Calculated properties

We ran MACE-MPA-0 (machine-learned potential) on Zn<sub>Pt</sub> (site 2 of 4) in Zr<sub>2</sub>NbPt<sub>9</sub> (space group P4/mmm, tetragonal) (1-in-18 replacement) and found that its substitution energy is 1.09 eV.
We ran DFT (r2SCAN) on Ga<sub>Si</sub> in monoclinic Cu<sub>2</sub>SiS<sub>3</sub> (1-in-6 replacement) and found that its substitution energy is -0.25 eV.
We ran MACE-MPA-0 (machine-learned potential) on As substituting for N (site 2 of 2) in orthorhombic MgGeN2 (space group Pna21) (1 in 16) and found that its substitution energy is 2.52 eV.
We ran DFT-LDA on C<sub>N</sub> (next to 6 Hf) in Hf<sub>2</sub>ZrTiN<sub>4</sub> (space group P3m1, trigonal) (1-in-16 replacement) (remark: doubtful: it includes the strain energy of another functional's geometry) and found that its substitution energy is 2.71 eV.
When Ge<sub>Sb</sub> (site 2 of 4) in In<sub>3</sub>Ga<sub>2</sub>PSb<sub>4</sub> (space group R3m, rhombohedral) (1-in-16 replacement) is calculated with hybrid DFT (HSE06) (remark: doubtful: it includes the strain energy of another functional's geometry), the substitution energy is 0.82 eV.
When Pt substituting for Ge in kesterite Cu2ZnGeS4 (space group I-4) (1 in 4) is calculated with r²SCAN+D3(BJ), the substitution energy is 1.82 eV.
When Ir substituting for Co in C15 TaCo2 (space group Fd-3m) (1 in 16) is calculated with hybrid DFT (HSE06) (remark: doubtful: the cell isn't fully relaxed), the substitution energy is -1.68 eV.
When As<sub>N</sub> (next to 4 Sc and 2 Y) in Y<sub>2</sub>Sc<sub>3</sub>InN<sub>6</sub> (space group P2/m, monoclinic) (1-in-12 replacement) is calculated with DFT (r2SCAN), the substitution energy is 3.47 eV.
When Pb<sub>Mg</sub> in MgMnP (space group P4/nmm, tetragonal) (1-in-8 replacement) is calculated with r²SCAN+rVV10, the substitution energy is 2.32 eV.
When Sn<sub>Si</sub> (next to 2 Fe and 7 Zr) in Zr<sub>3</sub>Fe<sub>2</sub>Si<sub>3</sub> (space group Cmcm, orthorhombic) (1-in-18 replacement) is calculated with r²SCAN+SOC (remark: doubtful: it includes the strain energy of another functional's geometry), the substitution energy is 1.22 eV.
We ran DFT (r2SCAN) on As<sub>Sb</sub> (site 2 of 5) in BeSb<sub>2</sub> (space group C2/c, monoclinic) (1-in-32 replacement) and found that its substitution energy is -0.19 eV.
When S<sub>Br</sub> in ScIBr (space group P2<sub>1</sub>/m, monoclinic) (1-in-8 replacement) is calculated with PET-OMat-S (machine-learned potential) (remark: doubtful: it includes the strain energy of another functional's geometry), the substitution energy is -0.77 eV.
We ran SevenNet-0 (machine-learned potential) on Pt<sub>Ag</sub> in Ba<sub>4</sub>Rh<sub>2</sub>Ag (space group I-42d, tetragonal) (1-in-4 replacement) and found that its substitution energy is -0.73 eV.
When Se<sub>P</sub> (site 1 of 2) in In<sub>6</sub>P<sub>2</sub>As<sub>3</sub>Sb (space group P1, triclinic) (1-in-4 replacement) is calculated with DFT (r2SCAN) (remark: doubtful), the substitution energy is -0.14 eV.
We ran SevenNet-0 (machine-learned potential) on Hf<sub>Ti</sub> in Ti<sub>2</sub>WAl (space group Fm-3m, cubic) (1-in-16 replacement) and found that its substitution energy is 0.31 eV.
We ran r²SCAN+rVV10 on Ni<sub>Ge</sub> in hexagonal-diamond Ge (1-in-48 replacement) (remark: doubtful) and found that its substitution energy is 1.15 eV.